V2Gd2O2Se3 (space group P3m1, no. 156), Va_V (q = 0) defect | DFT (r2SCAN) | change in total cell magnetization due to one vacancy: 1.82 μB
TaBO4 (space group I41/amd, no. 141), Va_Ta (q = 0) defect | DFT (r2SCAN) | change in total cell magnetization due to one vacancy: 1 μB
Ti6FeN4 (space group Cmcm, no. 63), Va_N (q = 0) defect | DFT (r2SCAN) | change in total cell magnetization due to one vacancy: 0.00 μB
Ir3PtPb4O14 (space group R-3m, no. 166), Va_Pb (q = 0) defect | DFT (r2SCAN) | change in total cell magnetization due to one vacancy: 1.05 μB
Na2WO4 (space group Fd-3m), neutral O vacancy | r2SCAN+U | change in total cell magnetization due to one vacancy: 0.00 μB
GaAuHf3 (space group Pmn21, no. 31), Va_Ga (q = 0) defect | DFT (r2SCAN) | change in total cell magnetization due to one vacancy: 0.00 μB
FeMn2O5 (space group Cmcm, no. 63), Va_O (q = 0) defect | DFT (r2SCAN) | change in total cell magnetization due to one vacancy: 2 μB
MgMnHfO4 (space group P4122), neutral O vacancy | r2SCAN+U | change in total cell magnetization due to one vacancy: 0.00 μB